Simulation summary

With r2SCAN+rVV10, we obtain for t-phase HfO2 (P42/nmc) with 3.12% Mg (cation-site basis) and 1.56% compensating O vacancies (O-site basis) (lattice-matched to the polar phase's (111) plane under -1% biaxial strain, own minimum-energy orientation, cation disorder from a single Hf31MgO63 SQS) (remark: the tetragonal cell is distorted, and is tetragonal only on average) an effective coordination number of Mg of 4.9, a mean bond length of Mg of 2.056 Å, an effective coordination number of Hf of 6.7, a mean bond length of Hf of 2.131 Å, an effective coordination number of O of 3.4 and a mean bond length of O of 2.131 Å.